Computed values

Formula  Symmetry  System  Theory  E_vac − E_VBM [eV]
Cs2MnCl6  Fm-3m  (110) surface, 10.7 Å film  DFT-HSE06  7.7
Cs2Al2P2S(0 1 0) slab  C2/m  5.9-Å-thick slab  DFT-r2SCAN  3.8
Ca2CdI6  C2/m  2D form, 2L  HSE06+D3  7.3
Sr3As2(0 1 0) slab  Immm  6.0-Å-thick slab  DFT-r2SCAN  3.0
InAl2NP2(1 0 0) slab  Imm2  9.4-Å-thick slab  DFT-HSE06  6.0
InGaO2(11-20) slab  R-3m  9.0-Å-thick slab  HISS  4.5
GaAl4P4As(0 1 0) slab  Cm  7.8-Å-thick slab  DFT-PBEsol  5.6
LuInO3(0 0 1) slab  Pnma  10.8-Å-thick slab  HISS+SOC  7.3
Ta3O7F(0 1 0) slab  Cmmm  5.3-Å-thick slab  DFT-HSE06  6.9
GeSiO4(0 0 1) slab  P21/c  9.4-Å-thick slab  AM05  6.9
Zn2SnGeAs4(1 0 0) slab  I-4  5.7-Å-thick slab  BEEF-vdW  5.0
Pb3SSe2  P21/m  (010) surface, 6.4 Å film  DFT-PBEsol  4.5